Simulation summary

Q: What does r2SCAN + T-matrix and Boltzmann transport give for a hafnium atom occupying a zinc lattice site in ZnInGaO4 (space group R3m) (ordered model, q = +2, n_def = 1×10²⁰ cm⁻³, without phonon-carrier scattering) (remark: this method missed its lab check on dopants that give free carriers; the defect's scattering is probably a little low; the real, disordered material conducts heat much less well)?
A: The mean phonon-defect scattering rate from the force-constant change alone (0.5 THz) is 0.0073 ns⁻¹ and the mean phonon-defect scattering rate from the force-constant change alone (2 THz) is 6.7 ns⁻¹.

Task: estimate the PBEsol (partly with r2SCAN force constants) + T-matrix and Boltzmann transport result for a sodium atom occupying a carbon lattice site in 3C-SiC (charge state +2, 1 unpaired electron, off-center Na, free-carrier scattering neglected, defect concentration 1×10²⁰ cm⁻³) (remark: the same calculation in r2SCAN missed its lab check on dopants that give free carriers; the defect's scattering is probably a little low; leaves out scattering by the defect's spin or reorientation; from a small supercell, whose images affect the defect strongly; rough, as an atom is too loosely held to be harmonic).
Answer: mean phonon-defect scattering rate from the force-constant change alone (2 THz) 0.91 ns⁻¹, mean phonon-defect scattering rate from the force-constant change alone (3 THz) 8.2 ns⁻¹, mean phonon-defect scattering rate from the force-constant change alone (4 THz) 190 ns⁻¹, mean phonon-defect scattering rate from the force-constant change alone (6 THz) 140 ns⁻¹, mean phonon-defect scattering rate from the force-constant change alone (8 THz) 150 ns⁻¹ and mean phonon-defect scattering rate from the force-constant change alone (12 THz) 150 ns⁻¹

Task: estimate the r2SCAN + T-matrix and Boltzmann transport result for gold at an interstitial site in β-Si3N4 (defects of charge +1 at 1 × 10²⁰ cm⁻³, no scattering by free electrons or holes) (remark: this method missed its lab check on dopants that give free carriers; the defect's scattering is probably a little low; this method makes the pure crystal's conductivity far too high).
Answer: mean phonon-defect scattering rate from the force-constant change alone (2 THz) 0.55 ns⁻¹, mean phonon-defect scattering rate from the force-constant change alone (3 THz) 12 ns⁻¹, mean phonon-defect scattering rate from the force-constant change alone (4 THz) 7.4 ns⁻¹, mean phonon-defect scattering rate from the force-constant change alone (6 THz) 22 ns⁻¹, mean phonon-defect scattering rate from the force-constant change alone (8 THz) 18 ns⁻¹ and mean phonon-defect scattering rate from the force-constant change alone (12 THz) 37 ns⁻¹

Q: What does r2SCAN + T-matrix and Boltzmann transport give for a platinum atom occupying a zinc lattice site in ZnO (neutral, 2 unpaired electrons, off-centre Pt, 1×10²⁰ cm⁻³ defects) (remark: this method missed its lab check; leaves out scattering by the defect's spin or reorientation; rough, as an atom is too loosely held to be harmonic)?
A: The mean phonon-defect scattering rate from the force-constant change alone (1.5 THz) is 22 ns⁻¹, the mean phonon-defect scattering rate from the force-constant change alone (2 THz) is 22 ns⁻¹, the mean phonon-defect scattering rate from the force-constant change alone (3 THz) is 42 ns⁻¹ and the mean phonon-defect scattering rate from the force-constant change alone (4 THz) is 47 ns⁻¹.

Q: What does r2SCAN + T-matrix and Boltzmann transport give for Al on Zn's site in zinc-blende ZnSe (space group F-43m) (charge +1, no free-carrier scattering, 1e20 defects/cm³) (remark: this method missed its lab check on dopants that give free carriers; the defect's scattering is probably a little low)?
A: The mean phonon-defect scattering rate from the force-constant change alone (0.5 THz) is 0.0053 ns⁻¹, the mean phonon-defect scattering rate from the force-constant change alone (1 THz) is 0.10 ns⁻¹, the mean phonon-defect scattering rate from the force-constant change alone (1.5 THz) is 1.4 ns⁻¹, the mean phonon-defect scattering rate from the force-constant change alone (2 THz) is 13 ns⁻¹ and the mean phonon-defect scattering rate from the force-constant change alone (3 THz) is 40 ns⁻¹.

Task: estimate the HSE06 (partly with r2SCAN force constants) + T-matrix and Boltzmann transport result for a substitutional selenium atom in diamond (C) (charge state +1, 1 unpaired electron, free-carrier scattering neglected, defect concentration 1 × 10²⁰ cm⁻³) (remark: the same calculation in r2SCAN missed its lab check on dopants that give free carriers; leaves out scattering by the defect's spin or reorientation; from a small supercell, whose images affect the defect strongly).
Answer: mean phonon-defect scattering rate from the force-constant change alone (4 THz) 4.7 ns⁻¹, mean phonon-defect scattering rate from the force-constant change alone (6 THz) 54 ns⁻¹, mean phonon-defect scattering rate from the force-constant change alone (8 THz) 340 ns⁻¹, mean phonon-defect scattering rate from the force-constant change alone (12 THz) 200 ns⁻¹, mean phonon-defect scattering rate from the force-constant change alone (16 THz) 120 ns⁻¹ and mean phonon-defect scattering rate from the force-constant change alone (24 THz) 91 ns⁻¹

Q: What does PBEsol (partly with r2SCAN force constants) + T-matrix and Boltzmann transport give for cobalt at an interstitial site in zinc blende BAs (q = +1, S = 2/2, without phonon–carrier scattering, n_def = 1×10²⁰ cm⁻³) (remark: the same calculation in r2SCAN missed its lab check on dopants that give free carriers; leaves out scattering by the defect's spin or reorientation; from a small supercell, whose images affect the defect strongly)?
A: The mean phonon-defect scattering rate from the force-constant change alone (1.5 THz) is 0.035 ns⁻¹, the mean phonon-defect scattering rate from the force-constant change alone (2 THz) is 0.15 ns⁻¹, the mean phonon-defect scattering rate from the force-constant change alone (3 THz) is 2.1 ns⁻¹, the mean phonon-defect scattering rate from the force-constant change alone (4 THz) is 45 ns⁻¹, the mean phonon-defect scattering rate from the force-constant change alone (6 THz) is 71 ns⁻¹ and the mean phonon-defect scattering rate from the force-constant change alone (8 THz) is 59 ns⁻¹.

Task: estimate the PBEsol (partly with r2SCAN force constants) + T-matrix and Boltzmann transport result for interstitial Mo in BN (space group F-43m) (neutral, 1e20 defects/cm³) (remark: the same calculation in r2SCAN missed its lab check; from a small supercell, whose images affect the defect strongly).
Answer: mean phonon-defect scattering rate from the force-constant change alone (3 THz) 7.7 ns⁻¹, mean phonon-defect scattering rate from the force-constant change alone (4 THz) 44 ns⁻¹, mean phonon-defect scattering rate from the force-constant change alone (6 THz) 420 ns⁻¹, mean phonon-defect scattering rate from the force-constant change alone (8 THz) 300 ns⁻¹, mean phonon-defect scattering rate from the force-constant change alone (12 THz) 280 ns⁻¹ and mean phonon-defect scattering rate from the force-constant change alone (16 THz) 270 ns⁻¹

Task: estimate the PBEsol (partly with r2SCAN force constants) + T-matrix and Boltzmann transport result for nitrogen at an interstitial site in wurtzite BeO (space group P63mc) (defects of charge -1 at 1 × 10²⁰ cm⁻³, no scattering by free electrons or holes) (remark: the same calculation in r2SCAN missed its lab check on dopants that give free carriers; the defect's scattering is probably a little low).
Answer: mean phonon-defect scattering rate from the force-constant change alone (3 THz) 2.7 ns⁻¹, mean phonon-defect scattering rate from the force-constant change alone (4 THz) 11 ns⁻¹, mean phonon-defect scattering rate from the force-constant change alone (6 THz) 190 ns⁻¹, mean phonon-defect scattering rate from the force-constant change alone (8 THz) 130 ns⁻¹, mean phonon-defect scattering rate from the force-constant change alone (12 THz) 120 ns⁻¹ and mean phonon-defect scattering rate from the force-constant change alone (16 THz) 130 ns⁻¹

Task: estimate the r2SCAN + T-matrix and Boltzmann transport result for interstitial F in zinc-blende GeSi (space group F-43m) (ordered model, charge +1, no free-carrier scattering, 1e20 defects/cm³) (remark: this method missed its lab check on dopants that give free carriers; the real, disordered material conducts heat much less well; rough, as an atom is too loosely held to be harmonic; its structure depends on the supercell's size).
Answer: mean phonon-defect scattering rate from the force-constant change alone (0.5 THz) 0.037 ns⁻¹, mean phonon-defect scattering rate from the force-constant change alone (1 THz) 6.3 ns⁻¹, mean phonon-defect scattering rate from the force-constant change alone (1.5 THz) 5.7 ns⁻¹, mean phonon-defect scattering rate from the force-constant change alone (2 THz) 53 ns⁻¹, mean phonon-defect scattering rate from the force-constant change alone (3 THz) 52 ns⁻¹ and mean phonon-defect scattering rate from the force-constant change alone (4 THz) 34 ns⁻¹

Q: What does r2SCAN + T-matrix and Boltzmann transport give for interstitial Ni in alpha-Al2O3 (space group R-3c) (neutral, 1e20 defects/cm³) (remark: this method missed its lab check)?
A: The mean phonon-defect scattering rate from the force-constant change alone (2 THz) is 3.6 ns⁻¹, the mean phonon-defect scattering rate from the force-constant change alone (3 THz) is 38 ns⁻¹, the mean phonon-defect scattering rate from the force-constant change alone (4 THz) is 210 ns⁻¹, the mean phonon-defect scattering rate from the force-constant change alone (6 THz) is 160 ns⁻¹, the mean phonon-defect scattering rate from the force-constant change alone (8 THz) is 160 ns⁻¹ and the mean phonon-defect scattering rate from the force-constant change alone (12 THz) is 170 ns⁻¹.

Task: estimate the r2SCAN + T-matrix and Boltzmann transport result for a lead atom occupying a gallium lattice site in beta-Ga2O3 (q = +1 defects on Ga(oct) sites at 1E20/cm³, excl. free-carrier scattering) (remark: this method missed its lab check on dopants that give free carriers; the defect's scattering is probably a little low).
Answer: mean phonon-defect scattering rate from the force-constant change alone (1.5 THz) 0.71 ns⁻¹, mean phonon-defect scattering rate from the force-constant change alone (2 THz) 3.0 ns⁻¹, mean phonon-defect scattering rate from the force-constant change alone (3 THz) 27 ns⁻¹, mean phonon-defect scattering rate from the force-constant change alone (4 THz) 43 ns⁻¹ and mean phonon-defect scattering rate from the force-constant change alone (6 THz) 46 ns⁻¹